DFT results

compound & space group & system & method & remark & result \\
\hline
monoclinic IGZO & P2/m, No. 10 & substitutional fluorine impurity at the oxygen site (F$_{\mathrm{O}}$), Ga and Zn ordered in rows, charge +1, on the O site with 1 Zn at 1.98 Å and 3 In at 2.15 to 2.17 Å, atom: In with 5 O at 2.12 to 2.21 Å and 1 F at 2.31 Å, 2.3 Å from the defect & HSE06 ΔSCF on r2SCAN geometries & such values missed their lab check, which had only other elements & ΔE$_B$(In 3d) relative to the same site in the perfect lattice 0.65 eV; In 3d XPS chemical shift vs. the mean of all indium sites in the defect-free crystal 0.63 eV \\
amorphous In-Ga-Zn oxide (In:Ga:Zn = 3:1:2) & - & In atom (neighbours O at 2.05, 2.06, 2.09, 2.21 and 2.31 Å; nearest metal Zn at 3.14 Å), defect-free, quenched sample 5 & r2SCAN ΔSCF & not checked against measurements; a learned potential made the glass & ΔBE(In 3d) relative to the In mean in the defect-free film -0.14 eV \\
amorphous phase of In-Ga-Zn-O with 4:2:3 cation stoichiometry & - & In atom (with a share of the trapped electrons; neighbours O at 2.11, 2.15, 2.27 and 2.45 Å; nearest metal Ga at 2.71 Å; 1.77 Å from the defect) at an O vacancy holding one H (charge -1; as H on metal; the missing O was bonded to 1 In, 1 Ga and 1 Zn; nearest metals Ga at 1.4 Å, In at 1.8 Å, Zn at 2.2 Å, In at 3.2 Å and Zn at 3.3 Å) & r2SCAN ΔSCF & not checked against measurements; a learned potential made the glass; it may ionize in a larger cell; metals trap two of the electrons, and in HSE06 such forms are almost never as stable as charge +1; without the cell's charged background, about 0.2 eV higher per unit of positive charge & ΔBE(In 3d) relative to the In mean in the defect-free film -0.41 eV \\
zinc-blende indium(III) phosphide & - & native indium interstitial (In$_{\mathrm{i}}$), charge +1, atom: In with 4 P at 2.69 to 2.70 Å and 6 In at 3.09 to 3.10 Å, part of the defect & r2SCAN ΔSCF & such values missed their lab check, which had only other elements; one k-point can split like atoms by about 0.3 eV & In 3d binding energy shift with respect to the pristine bulk -0.07 eV; initial-state term of ΔE$_B$(In 3d) (defective minus perfect crystal) 0.17 eV; core-hole screening component of the indium 3d XPS chemical shift vs. the defect-free crystal -0.24 eV \\
amorphous In$_2$O$_3$ (a-In$_2$O$_3$) & - & In atom (neighbours O at 2.04, 2.10, 2.13 and 2.25 Å; nearest metal In at 3.13 Å; 3.85 Å from the defect) at an O vacancy (charge +2; the missing O was bonded to 4 In; nearest metals In at 2.1 Å, In at 2.2 Å, In at 2.3 Å, In at 2.7 Å and In at 3.5 Å) & LAK ΔSCF on r2SCAN geometries & not checked against measurements; a learned potential made the glass; the structure isn't a minimum in HSE06; includes a lasting rearrangement of the glass; without the cell's charged background, about 0.2 eV higher per unit of positive charge & ΔBE(In 3d) relative to the In mean in the defect-free film 0.57 eV \\
amorphous phase of In-Ga-Zn-O with 2:1:1 cation stoichiometry & - & In atom (with a share of the trapped electrons; neighbours O at 2.14, 2.16 and 2.22 Å; nearest metal In at 2.72 Å; 3.39 Å from the defect) at interstitial H (charge -1; as a hydroxyl; nearest metals Zn at 2.5 Å, Zn at 2.6 Å, Ga at 2.7 Å, In at 2.8 Å and Ga at 3.0 Å) & LAK ΔSCF on r2SCAN geometries & not checked against measurements; a learned potential made the glass; the structure isn't a minimum in HSE06; metals trap two of the electrons, and in HSE06 such forms are almost never as stable as charge +1; includes a lasting rearrangement of the glass; without the cell's charged background, about 0.2 eV higher per unit of positive charge & ΔBE(In 3d) relative to the In mean in the defect-free film 0.00 eV \\
CuAu-I ordered InGaAs$_2$ & P$\bar{4}$m2, No. 115 & arsenic–indium divacancy (v$_{\mathrm{As}}$–v$_{\mathrm{In}}$), In and Ga in alternate (001) planes (the real alloy is mostly random), charge 0, atom: In with 3 As at 2.57 to 2.60 Å, 3.1 Å from the defect & HSE06 ΔSCF on r2SCAN geometries & such values missed their lab check, which had only other elements; one k-point can split like atoms by about 0.3 eV & In 3d binding energy shift with respect to the pristine bulk 0.69 eV \\
amorphous phase of In-Ga-Zn-O with 1:1:4 cation stoichiometry & - & In atom (neighbours O at 2.02, 2.12, 2.14, 2.17 and 2.26 Å; nearest metal Zn at 3.02 Å), defect-free, melt-quenched sample 2 & LAK ΔSCF on r2SCAN geometries & not checked against measurements; a learned potential made the glass & ΔBE(In 3d) relative to the In mean in the defect-free film -0.22 eV \\